DFT (r2SCAN) gives an In atom (neighbours O at 2.03, 2.12, 2.14 and 2.21 Å; nearest metal Zn at 3.01 Å; 1.99 Å from the defect) with the most spin in its sphere at an O vacancy (charge +1; the missing O was bonded to 1 In and 3 Zn; nearest metals Zn at 2.0 Å, In at 2.0 Å, Zn at 2.3 Å, Zn at 2.4 Å and Zn at 3.6 Å) in amorphous In-Zn oxide (In:Zn = 1:5) (remark: not checked against measurements; a learned potential made the glass; this method's Ga and In couplings were 30 to 70% too small in two measured radicals; the isotropic part lacks core polarization; this form is never the stable one in HSE06) an isotropic hyperfine constant A_iso of ¹¹⁵In of 1004 MHz, an A_min(¹¹⁵In) (hyperfine principal value of smallest magnitude) of 954 MHz, a second-strongest principal hyperfine coupling to the indium-115 nucleus of 956 MHz and a strongest principal hyperfine coupling to the indium-115 nucleus of 1100 MHz.
r²SCAN ΔSCF on r²SCAN+rVV10 geometries gives a surface O atom (bonded to H and 2 Ga; 0.1 Å below the adsorbate-free surface's top heavy atom) beside reacted acetic acid (split into C2H3O2 (on Ga) and H (on O)) on β-Ga2O3 (010) surface without adsorbates (areal coverage of 0.73 per square nanometer) (remark: its lab check passed, but had no case like this; the surface is metastable, as it has a lower form; other products may be lower) an O 1s binding energy (referenced to the vacuum level of the adsorbate-free surface, calibrated to one measured line) of 538.59 eV, an O 1s BE shift from the substrate signal of 2.25 eV, an initial-state component of the O 1s binding energy shift with respect to the substrate line of 1.32 eV and a ΔBE_final(O 1s) vs. substrate peak of 0.93 eV.
rev-vdW-DF2//r²SCAN+rVV10 gives AlCl3 adsorbed on α-cristobalite SiO2(101) with 4.9 F per nm² (intact molecule, surface coverage 0.61 nm^-2) (remark: not checked against measurements) an adsorption energy E_ads, with ½ E(Al2Cl6) as the adsorbate reference of 0.08 eV.
r²SCAN+rVV10 gives one Ne atom in Si28B24N54C8H10 model of amorphous SiBCN with 8 at.% hydrogen (guest stationary in the most stable position of one cell, its centre 3.16 Å from the nearest atom of the empty glass, nearest guest–host pair Ne–H at 3.17 Å) (remark: the glass is a bond-switching model) a Bader effective charge of neon of -0.02 e, a max. atomic displ. (host atoms) of 0.01 Å and a glass strain energy of 0.00 eV.
transition-state theory on PBE0-D3(BJ) predicts that the gas-phase reaction La(iBu)3 → LaH(iBu)2 + Me2C=CH2 (remark: not checked against measurements; the saddle lies below the separated products) has a log10 k∞ (s⁻¹) at 200 °C of 5.3, a log10 k∞ (s⁻¹) at 300 °C of 6.8 and a log10 k∞ (s⁻¹) at 400 °C of 7.9.
HSE06 on r²SCAN geometries gives a Zn atom (bonded to 4 O; 2.91 Å from the defect) (the lower in coupling of 2 such) at an O vacancy holding one H (charge -1; as H on metal; the missing O was bonded to 2 In and 1 Zn; nearest metals Zn at 1.4 Å, Ga at 1.5 Å, In at 2.4 Å, Zn at 2.9 Å and Zn at 3.5 Å) in amorphous InGaZnO4 (cooled at 3 K/ps) (remark: such values missed their lab check; a learned potential made the glass; metals trap two of the electrons, and in HSE06 such forms are almost never as stable as charge +1) a ⁶⁷Zn quadrupole coupling constant (C_Q) of 28.0 MHz.
transition-state theory on ωB97M-V//r²SCAN+rVV10 predicts that the reaction O-H* + MoCp2H2 → O-MoH2(C5H5)* + CpH (MoCp2H2 = bis(cyclopentadienyl)dihydridomolybdenum) at a full inhibitor layer of (dimethylamino)trimethylsilane (bound by SiMe3(NMe2) + H* → SiC3H9* + C2H7N; 2.7 per nm²), less one molecule per cell, on a-Al2O3 with an OH site density of 7.2 sites/nm² (in-plane cell area 1.11 nm², pressure of the gas 10 Pa) (remark: not checked against measurements; one patch of a glass that a learned potential made; the slab has a lower form; with estimated vibrations) has an activation energy for reaction out of the adsorbed state from the Arrhenius equation at 250 °C of 2.53 eV, a log10[k(250 °C)/s⁻¹] for the adsorbed precursor state reacting of -12.1, a log10 of the rate constant of the reverse reaction in s⁻¹ at 250 °C of 5.2 and a log10 of the probability of reaction per gas-surface collision at 250 °C of -20.6.
DFT (r2SCAN) predicts that heavily indium-doped SiGe (F-43m, 1.5×10²¹ dopant atoms/cm³ on 6.25% of the germanium sites) (chemically ordered alloy, ordered neutral dopants, lattice constants fixed at pristine r2SCAN values, dopant site symmetry -43m) (remark: not checked against measurements) has an average first-shell distance around indium of 2.519 Å, a shift of In away from its nominal lattice site of 0.00 Å and a mean radius R_1 of the replaced atom's first coordination shell in the dopant-free host of 2.402 Å.
hybrid DFT (HSE06) gives a P-for-Si substitution in beta-Si3N4 (N↑ − N↓ equivalent to 0 μB at q = +1 and 1 μB at q = 0) (remark: one charge is never the lowest (negative U)) a generalised configuration coordinate offset ΔQ between the +1 and 0 charge states of 2.01 amu^½ Å and a max. atomic displacement, +1/0 of 0.24 Å.
DFT (r2SCAN) predicts that the Si adatom on Si-terminated fluorite CoSi2(111) (ideal cut, lowest-energy termination) (remark: not checked against measurements; its lowest form is Si on Co's site plus Co adatom; this ideal face wouldn't be stable in equilibrium) has an imaginary-mode frequency magnitude ν_i at the TS of 2.4 THz.
ωB97M-V/SMD//B3LYP-D4 with no outer waters gives [Fe(C2H8N2)(OH)(H2O)3]²⁺(aq) (octahedral, sextet, ligand bound by 2 amine N; ligand, in any protonation state: ethylenediamine) a WBI of the Fe–N bond to the ligand's amino group of 0.29, a Wiberg bond index (WBI) between Fe and the hydroxo ligand of 0.66, a smallest Wiberg bond order among the Fe–OH2 bonds of 0.15 and a maximum iron–water bond order (Wiberg) of 0.20.
transition-state theory on rev-vdW-DF2//r²SCAN+rVV10 (no better than guessing on published processes) predicts that the initial uptake of RuO4 after the inhibitor trichloro(propyl)silane (100 Pa; a layer with a one-molecule gap in each cell wherever it stays) on clean (100) face of TiN versus amorphous Si3N4 carrying 4.3 NH2 and 4.3 NH groups per square nanometer (precursor partial pressure 10 Pa) (remark: this method missed its lab check on sticking probabilities; first steps on ideal surfaces, not a film's selectivity; one patch of a glass that a learned potential made; the limits are for a further step that takes 1 s or no time; the slab has a lower form; this approach missed its lab check on selectivity; uptake on Si3N4 is rough; uptake on TiN(100) may be too high) has a log₁₀ of uptake rate on TiN(100) over Si3N4 (lower limit, 350 °C) of 9.7 and an upper limit of log10 of the uptake rate on TiN(100) over that on Si3N4 at 350 °C of 11.9.